First-principles data

atomic hydrogen bound to Rh(111) in the presence of 1.9 preadsorbed acac ligands per nm², 1.57 nm² cell, acac: acetylacetonate
functional: rev-vdW-DF2
shortest interfacial H–Rh bond, adsorbate H to surface Rh: 1.83 Å